Simulation summary

formula  symmetry  system  functional  result
rutile germanium dioxide  -  substitutional manganese impurity at the germanium site (MnGe), charge 0, spin 3/2, about D2h symmetry  PBEsol on HSE06 geometries  integrated spin density summed over all Ge sites 0.03 electrons; integrated spin density summed over all Mn sites 2.67 electrons; integrated spin density summed over all O sites 0.30 electrons
diamond-cubic germanium  Fd-3m  substitutional vanadium atom, lattice fixed at experiment, -1 charge state, S = 1, symmetry close to Td  PBEsol on HSE06 geometries  integrated spin density summed over all Ge sites -0.06 electrons; integrated spin density summed over all V sites 2.06 electrons